According to r²SCAN+rVV10, Na3Cu3SeS2 in Cmcm has an enthalpy of formation of -0.8 eV atom⁻¹.
At the r2SCAN level, the gallium aluminum arsenide GaAl$_{2}$As$_{3}$ in P3m1, no. 156 shows an enthalpy of formation of -0.6 eV atom⁻¹.
According to r²SCAN+U, tetragonal Ba1 Ni1 O2 in P4/nmm has an enthalpy of formation of -2.0 eV atom⁻¹.
At the r2SCAN level, ScCs$_{2}$P$_{2}$O$_{6}$ClF$_{2}$ in P$\bar{3}$m1, no. 164 shows an enthalpy of formation of -2.9 eV atom⁻¹.
According to r2SCAN, potassium dithioferrate (KFeS$_{2}$) in C2/m, no. 12 has an enthalpy of formation of -1.0 eV atom⁻¹.
At the r²SCAN+rVV10 level, the potassium bismuth scandium sulfide K$_{3}$Bi$_{2}$ScS$_{6}$ in P$\bar{3}$m1, no. 164 shows an enthalpy of formation of -1.3 eV atom⁻¹.
At the r²SCAN+rVV10 level, Pd$_{7}$Mg$_{5}$Li$_{17}$Ge$_{7}$Te$_{4}$ in R3m, no. 160 shows an enthalpy of formation of -0.7 eV atom⁻¹.
At the r²SCAN+U level, the potassium vanadium oxide KVO$_{2}$ in C2/m, no. 12 shows an enthalpy of formation of -2.2 eV atom⁻¹.
According to HSE06+D3, scandium(III) telluride (Sc$_{2}$Te$_{3}$) in Immm, no. 71 has an enthalpy of formation of -1.4 eV atom⁻¹.
At the r2SCAN level, the hafnium gallium oxide Hf$_{7}$GaO in P3m1, no. 156 shows an enthalpy of formation of -0.7 eV atom⁻¹.
At the r2SCAN level, SnB12Cl12 in Cm shows an enthalpy of formation of -0.8 eV atom⁻¹.
At the r2SCAN level, Co11Si28 in R-3m shows an enthalpy of formation of -0.3 eV atom⁻¹.
At the PBEsol level, Li2Zn2InGa5As8 in Pmm2 shows an enthalpy of formation of -0.3 eV atom⁻¹.
At the r²SCAN+rVV10 level, HfSe$_{2}$S in P2$_{1}$/m, no. 11 shows an enthalpy of formation of -1.3 eV atom⁻¹.
According to r2SCAN, PbP2N4 in P63 has an enthalpy of formation of -0.4 eV atom⁻¹.
At the r²SCAN+rVV10 level, B-vanadium pentoxide shows an enthalpy of formation of -2.5 eV atom⁻¹. Measurements on V2O5 (Pmmn) find a formation enthalpy of -380.6 kcal/mol, or -2.358 eV/atom (298 K).
At the r²SCAN+rVV10 level, the potassium tin antimonide KSnSb in P6$_{3}$mc, no. 186 shows an enthalpy of formation of -0.4 eV atom⁻¹.
According to r2SCAN, chalcopyrite magnesium germanium phosphide has an enthalpy of formation of -0.4 eV atom⁻¹.
At the r²SCAN+rVV10 level, trigonal KNa2CoV2O8 in P-3m1 shows an enthalpy of formation of -2.3 eV atom⁻¹.
At the r2SCAN level, the strontium titanium oxide Sr$_{2}$TiO$_{3}$ in Immm, no. 71 shows an enthalpy of formation of -2.9 eV atom⁻¹.
According to r²SCAN+U, the aluminum molybdenum oxide AlMoO$_{3}$ in P6$_{3}$/mmc, no. 194 has an enthalpy of formation of -2.6 eV atom⁻¹.
According to HSE06, Ho4In2O9 in Cmc21 has an enthalpy of formation of -3.0 eV atom⁻¹.
At the r²SCAN+D4 level, Nd$_{2}$HPO$_{2}$ in Cmcm, no. 63 shows an enthalpy of formation of -2.5 eV atom⁻¹.
At the r2SCAN level, the thorium manganese germanide ThMn$_{2}$Ge$_{2}$ in I4/mmm, no. 139 shows an enthalpy of formation of -0.6 eV atom⁻¹.
According to r2SCAN, the lithium barium gallium phosphide LiBaGaP$_{2}$ in I$\bar{4}$m2, no. 119 has an enthalpy of formation of -1.0 eV atom⁻¹.
At the r2SCAN level, Fe$_{3}$Pd$_{2}$ intermetallic in I4/mmm, no. 139 shows an enthalpy of formation of -0.1 eV atom⁻¹.
According to HSE06, FrNb3O8 in R-3c has an enthalpy of formation of -2.6 eV atom⁻¹.
According to r2SCAN, the potassium indium bismuth phosphide KInBi$_{3}$P in Pnma, no. 62 has an enthalpy of formation of -0.3 eV atom⁻¹.
At the r²SCAN+rVV10 level, MgIr$_{2}$Ga$_{2}$ intermetallic in P$\bar{3}$m1, no. 164 shows an enthalpy of formation of -0.3 eV atom⁻¹.
At the r2SCAN level, TiPt$_{5}$Hg$_{2}$ intermetallic in P4/mmm, no. 123 shows an enthalpy of formation of -0.5 eV atom⁻¹.
At the r2SCAN level, Cu3GaAl2O6 in P-3m1 shows an enthalpy of formation of -2.0 eV atom⁻¹.
According to r²SCAN+rVV10, AcSbTe in P4/nmm, no. 129 has an enthalpy of formation of -1.5 eV atom⁻¹.